1. LuCu2Si2 (#139), (100) surface plane, d_slab = 7.7 Å: rev-vdW-DF2 (remark: doubtful: it includes the strain energy of another functional's geometry) surface energy per unit area 1.9 J/m^2
2. Y2Pt (#62), (001) surface plane, d_slab = 8.7 Å: r2SCAN surface energy per unit area 1.0 J/m^2
3. SrTaIr (#129), (100) surface plane, d_slab = 11.3 Å: HSE06 (remark: doubtful: it includes the strain energy of another functional's geometry) surface energy per unit area 1.5 J/m^2
4. ZrAuGa (P-6m2), (11-20) surface, 6.5 Å film: r2SCAN+SOC surface energy per unit area 1.8 J/m^2
5. Co2AuCu3Sn6 (P312), (11-20) surface, 3.5 Å film: PET-OMat-S (machine-learned potential) surface energy per unit area 0.8 J/m^2
6. KSnBr3 (#63), (100) surface plane, d_slab = 8.6 Å: HISS (remark: doubtful: it includes the strain energy of another functional's geometry) surface energy per unit area 0.1 J/m^2
7. CeOsSi3 (#107), (100) surface plane, d_slab = 12.5 Å: PET-OMat-S (machine-learned potential) surface energy per unit area 1.4 J/m^2
8. PtAg2 (#10), (001) surface plane, d_slab = 12.3 Å: HSE06 (remark: doubtful: it includes the strain energy of another functional's geometry) surface energy per unit area 1.1 J/m^2